hydrogen interstitial (H_i) in low-density amorphous InGaZnO4, density 5.24 g/cc, mean over 4 sites with 2 In around the hydroxyl's O by HSE06 (remark: a learned potential made the glass; not checked against measurements) → lowest single-hop oxygen-to-oxygen proton migration barrier, charge +1 0.57 eV
beta-trisilicon tetranitride, O-vacancy pair (O_N–Vac_N), charge -1, spin 1/2, on the N site with 3 Si at a mean 1.73 Å and the N site with 3 Si at a mean 1.74 Å, about Cs symmetry, nucleus: Si with 2 N at 1.90 to 1.91 Å and 2 Si at 2.33 Å, with the most spin by r²SCAN on HSE06 geometries (remark: the isotropic part lacks core polarization) → A_iso(²⁹Si) -306 MHz, axial component b of the ²⁹Si hyperfine tensor (A∥ = a + 2b) -70.2 MHz
methylated a-SiO2 representing SiOCH, with surface densities of 2.8 nm⁻² for Si-CH3 and 1.4 nm⁻² for OH, reaction [C4H10O3Si]H* + Ru(EtCp)2 → [C4H10O3Si]Ru(EtCp)* + EtCpH (Ru(EtCp)2 = bis(ethylcyclopentadienyl)ruthenium) at a full inhibitor layer of butyltrihydroxysilane (bound by Si(nBu)(OH)3 → SiC4H11O3* + H*; 2.8 per nm²), at a gas pressure of 10 Pa, in a 1.45 nm² simulation cell by transition-state theory on HSE06-D3(BJ)//r²SCAN+rVV10 (remark: not checked against measurements; one patch of a glass that a learned potential made; the slab may have a lower form; with estimated vibrations) → log10 of the net rate per site in s⁻¹ at 150 °C, for this reaction in the absence of competing ones -23.1, log10 of the net rate per site in s⁻¹ at 250 °C, for this reaction in the absence of competing ones -18.8, log10 of the net rate per site in s⁻¹ at 350 °C, for this reaction in the absence of competing ones -15.9
bulk PbF2 (Fm-3m), etch reaction PbF2(s) + 2 Hhfac(g) → Pb(hfac)2(g) + 2 HF(g) by rev-vdW-DF2//r²SCAN+rVV10 (remark: only r2SCAN+rVV10 has a lab check's verdict) → overall reaction energy per atom removed 1.66 eV